Calculated properties

Cs2GeSbAs [P-1] by r2SCAN+rVV10 -> total magnetic moment per atom 0.00 μB per atom
As3P [R-3m] by r²SCAN -> total magnetic moment per atom 0.00 μB per atom
RbKPtBi2 [Cmcm] by r2SCAN+rVV10 -> total magnetic moment per atom 0.00 μB per atom
BiNbS2 [R3m] by r²SCAN -> total magnetic moment per atom 0.00 μB per atom
TlMnTe2 [I-4m2] by r²SCAN -> total magnetic moment per atom 1.00 μB per atom
Ta2Se3S3 [Pm] by vdW-DF3-opt2 -> total magnetic moment per atom 0.00 μB per atom
tin niobate (SnNb2O6) [C2/c] by r²SCAN -> total magnetic moment per atom 0.00 μB per atom
PmTaO4 [C2/c] by r²SCAN (remark: 4f moments left out) -> total magnetic moment per atom 0.00 μB per atom